First-principles data

At the r²SCAN on HSE06 geometries level, Si on Al's site next to interstitial H in alpha-Al2O3 in R-3c (charge -1, spin 1/2, about C3 symmetry, nucleus: Al with 6 O at 1.78 to 1.99 Å, 3.94 Å from the atom with the most spin, mean of 3 alike) (remark: the isotropic part lacks core polarization) shows an isotropic hyperfine parameter a for ²⁷Al of 5.74 MHz and a b(²⁷Al) = (A∥ − A_iso)/2 of 0.49 MHz.

At the PBEsol on HSE06 geometries level, a vacancy of Al next to a vacancy of N in wurtzite AlN in P63mc (charge -1, spin 1/2, about Cs symmetry, nucleus: Al with 4 N at 1.87 to 1.93 Å, 5.05 Å from the atom with the most spin, mean of 2 alike) (remark: the isotropic part lacks core polarization) shows an isotropic hyperfine parameter a for ²⁷Al of 7.31 MHz and a b(²⁷Al) = (A∥ − A_iso)/2 of 0.80 MHz.